Q: What does r2SCAN+rVV10 shifted to the HSE06 gap give for SrIn2SnBr6 (R3, rhombohedral)?
A: The photon energy hν at the 1 per micron onset of direct absorption is 3.45 eV, the theoretical absorption onset energy minus bandgap is 0.14 eV, the photon energy hν at the 10 per micron onset of direct absorption is 3.97 eV, the direct absorption coefficient at 589 nm is 0.00 per μm and the ideal PCE at 0.5 μm absorber thickness (direct transitions only) is 1.6 %.

Task: estimate the r2SCAN+rVV10 shifted to the HSE06 gap result for C8H12N6NiO6 (P21/c, monoclinic).
Answer: photon energy hν at the 1 per micron onset of direct absorption 5.41 eV, theoretical absorption onset energy minus bandgap 0.19 eV, photon energy hν at the 10 per micron onset of direct absorption 6.51 eV, direct absorption coefficient at 589 nm 0.00 per μm and ideal PCE at 0.5 μm absorber thickness (direct transitions only) 0.0 %

Task: estimate the r2SCAN shifted to the HSE06 gap result for LiBeN2H5F4 (Pna21, orthorhombic).
Answer: photon energy hν at the 1 per micron onset of direct absorption 7.94 eV, theoretical absorption onset energy minus bandgap 0.41 eV, photon energy hν at the 10 per micron onset of direct absorption 9.89 eV, direct absorption coefficient at 589 nm 0.00 per μm and ideal PCE at 0.5 μm absorber thickness (direct transitions only) 0.0 %

Task: estimate the r2SCAN shifted to the HSE06 gap result for RbCdPdF6 (Imma, orthorhombic).
Answer: photon energy hν at the 1 per micron onset of direct absorption 3.31 eV, theoretical absorption onset energy minus bandgap 0.21 eV, photon energy hν at the 10 per micron onset of direct absorption 3.35 eV, direct absorption coefficient at 589 nm 0.00 per μm and ideal PCE at 0.5 μm absorber thickness (direct transitions only) 1.9 %

Q: What does r2SCAN+rVV10 shifted to the HSE06 gap give for KBaScCl6 (P-31c, trigonal)?
A: The photon energy hν at the 1 per micron onset of direct absorption is 5.65 eV, the theoretical absorption onset energy minus bandgap is 0.04 eV, the photon energy hν at the 10 per micron onset of direct absorption is 5.70 eV, the direct absorption coefficient at 589 nm is 0.00 per μm and the ideal PCE at 0.5 μm absorber thickness (direct transitions only) is 0.0 %.

Task: estimate the r2SCAN shifted to the HSE06 gap result for RbCrIO6 (C2).
Answer: photon energy hν at the 1 per micron onset of direct absorption 2.97 eV, theoretical absorption onset energy minus bandgap 0.01 eV, photon energy hν at the 10 per micron onset of direct absorption 4.25 eV, direct absorption coefficient at 589 nm 0.00 per μm and ideal PCE at 0.5 μm absorber thickness (direct transitions only) 3.3 %

Task: estimate the r2SCAN+rVV10 shifted to the HSE06 gap result for NaI·2H2O (P-1).
Answer: photon energy hν at the 1 per micron onset of direct absorption 5.02 eV, theoretical absorption onset energy minus bandgap 0.08 eV, photon energy hν at the 10 per micron onset of direct absorption 5.77 eV, direct absorption coefficient at 589 nm 0.00 per μm and ideal PCE at 0.5 μm absorber thickness (direct transitions only) 0.0 %

Task: estimate the r2SCAN+rVV10 shifted to the HSE06 gap result for C20H26N4NiO8 (P-1, triclinic).
Answer: photon energy hν at the 1 per micron onset of direct absorption 4.02 eV, theoretical absorption onset energy minus bandgap 0.54 eV, photon energy hν at the 10 per micron onset of direct absorption 4.10 eV, direct absorption coefficient at 589 nm 0.00 per μm and ideal PCE at 0.5 μm absorber thickness (direct transitions only) 0.1 %

Task: estimate the r2SCAN+rVV10 shifted to the HSE06 gap result for Mg5Al(OH)13·4H2O (P1, triclinic).
Answer: photon energy hν at the 1 per micron onset of direct absorption 5.28 eV, theoretical absorption onset energy minus bandgap 0.32 eV, photon energy hν at the 10 per micron onset of direct absorption 8.20 eV, direct absorption coefficient at 589 nm 0.00 per μm and ideal PCE at 0.5 μm absorber thickness (direct transitions only) 0.0 %

Task: estimate the r2SCAN+rVV10 shifted to the HSE06 gap result for TlAgRe2O8 (C2/m, monoclinic).
Answer: photon energy hν at the 1 per micron onset of direct absorption 4.28 eV, theoretical absorption onset energy minus bandgap 0.03 eV, photon energy hν at the 10 per micron onset of direct absorption 4.62 eV, direct absorption coefficient at 589 nm 0.00 per μm and ideal PCE at 0.5 μm absorber thickness (direct transitions only) 0.0 %

Task: estimate the r2SCAN+U shifted to the HSE06 gap result for FeCmO3 (Pnma).
Answer: photon energy hν at the 1 per micron onset of direct absorption 3.67 eV, theoretical absorption onset energy minus bandgap 0.01 eV, photon energy hν at the 10 per micron onset of direct absorption 3.79 eV, direct absorption coefficient at 589 nm 0.00 per μm and ideal PCE at 0.5 μm absorber thickness (direct transitions only) 0.6 %

Q: What does r2SCAN+rVV10 shifted to the HSE06 gap give for C15H18BrNO3 (P21, monoclinic)?
A: The photon energy hν at the 1 per micron onset of direct absorption is 3.87 eV, the theoretical absorption onset energy minus bandgap is 0.04 eV, the photon energy hν at the 10 per micron onset of direct absorption is 5.30 eV, the direct absorption coefficient at 589 nm is 0.00 per μm and the ideal PCE at 0.5 μm absorber thickness (direct transitions only) is 0.1 %.

Task: estimate the r2SCAN shifted to the HSE06 gap result for CaCuF5 (P21/c).
Answer: photon energy hν at the 1 per micron onset of direct absorption 3.75 eV, theoretical absorption onset energy minus bandgap 0.08 eV, photon energy hν at the 10 per micron onset of direct absorption 4.13 eV, direct absorption coefficient at 589 nm 0.00 per μm and ideal PCE at 0.5 μm absorber thickness (direct transitions only) 0.4 %

Q: What does r2SCAN+rVV10 shifted to the HSE06 gap give for K3PmTb2Se6 (C2/m, monoclinic) (remark: 4f levels left out)?
A: The photon energy hν at the 1 per micron onset of direct absorption is 3.39 eV, the theoretical absorption onset energy minus bandgap is 0.73 eV, the photon energy hν at the 10 per micron onset of direct absorption is 3.51 eV, the direct absorption coefficient at 589 nm is 0.00 per μm and the ideal PCE at 0.5 μm absorber thickness (direct transitions only) is 1.4 %.

Q: What does r2SCAN+U shifted to the HSE06 gap give for ScCrF5 (P21/c, monoclinic)?
A: The photon energy hν at the 1 per micron onset of direct absorption is 4.82 eV, the theoretical absorption onset energy minus bandgap is 0.22 eV, the photon energy hν at the 10 per micron onset of direct absorption is 5.98 eV, the direct absorption coefficient at 589 nm is 0.00 per μm and the ideal PCE at 0.5 μm absorber thickness (direct transitions only) is 0.0 %.

Q: What does r2SCAN shifted to the HSE06 gap give for Cs2Sr(SeO3)2 (R-3m, rhombohedral)?
A: The photon energy hν at the 1 per micron onset of direct absorption is 5.85 eV, the theoretical absorption onset energy minus bandgap is 0.11 eV, the photon energy hν at the 10 per micron onset of direct absorption is 5.89 eV, the direct absorption coefficient at 589 nm is 0.00 per μm and the ideal PCE at 0.5 μm absorber thickness (direct transitions only) is 0.0 %.